* galena (PbS) (space group Fm-3m, #225), P interstitial (P$_{\mathrm{i}}$): r2SCAN+rVV10 distance from the P atom to its nearest neighbour, S (charge +3) 2.06 Å, distance from the P atom to its nearest neighbour, S (charge -1) 2.05 Å